Calculated properties

| Compound | Symmetry | Functional | Remark | ΔHf [eV atom⁻¹] |
|---|---|---|---|---|
| O₈Sn₇Zn | Pmm2, #25 | r2SCAN+D3(BJ) | - | -1.39 |
| ordered Sn₀.₆₂₅Si₀.₃₇₅ | P-43m, #215 | SevenNet-l3i5 (machine-learned potential) | - | 0.14 |
| Cu₂GaInO₄ | P-3m1, #164 | r2SCAN | doubtful: it includes the strain energy of another functional's geometry | -1.35 |
| ordered In₀.₂₅Ga₀.₇₅Sb | P-43m, #215 | LDA | - | -0.13 |
| ordered Hf₀.₅Zr₀.₅O₂ | Pmmn, #59 | r2SCAN+D3(BJ) | - | -3.78 |
| BaGeLi₂Se₄ | I-42m, #121 | MACE-MPA-0 (machine-learned potential) | - | -1.15 |
| C₂HfSi₂Zr₃ | Pm, #6 | PBEsol | - | -0.52 |
| CuHfZr | I4mm, #107 | PET-MAD-S 1.6 (machine-learned potential) | - | -0.14 |
| Hf₃SSe₅ | P31m, #157 | r2SCAN+D3(BJ) | - | -1.62 |
| GeSb₂Se₂Te₂ | R3m, #160 | PBEsol | doubtful: it includes the strain energy of another functional's geometry | -0.14 |
| Sc2CO | P-6m2 | PBE | doubtful: it includes the strain energy of another functional's geometry | -1.80 |
| GaInN₃Sc | P2₁, #4 | LDA | - | -0.96 |
| Pb₂Pd | I4/mcm, #140 | LDA | doubtful: it includes the strain energy of another functional's geometry | -0.18 |
| AlLu₂O₉Y₃ | P31m, #157 | PBEsol | - | -3.50 |
| ordered AlAs₀.₂₅P₀.₇₅ | P-43m, #215 | PET-OMat-S (machine-learned potential) | - | -0.59 |
| In₃N₆Sc₂Y | C2/m, #12 | PBEsol | - | -0.88 |